DFT results

SnNSe (P21/c); r2SCAN and r2SCAN+rVV10 (remark: has imaginary modes); ε_inf 10.8; refractive index (RI) 3.29; birefringence magnitude 2.000; sub-gap reflectivity R 0.285; electronic polarizability 15.2 Å³ per formula unit; highest polar longitudinal optical phonon frequency 208 cm⁻¹
Mg2SiSe4 (I-42m); hybrid DFT (HSE06); ε_inf 4.59; refractive index (RI) 2.14; birefringence magnitude 0.001; sub-gap reflectivity R 0.132; electronic polarizability 24.2 Å³ per formula unit
Al4(P2S6)3 (C2); r2SCAN and r2SCAN+rVV10; ε_inf 5.70; ionic dielectric constant 3.28; refractive index (RI) 2.39; birefringence magnitude 0.508; sub-gap reflectivity R 0.168; electronic polarizability 83.6 Å³ per formula unit
CaSe4Sr3 (Cmmm); r2SCAN and r2SCAN+rVV10; ε_inf 4.82; ionic dielectric constant 5.73; refractive index (RI) 2.20; birefringence magnitude 0.001; sub-gap reflectivity R 0.140; electronic polarizability 31.3 Å³ per formula unit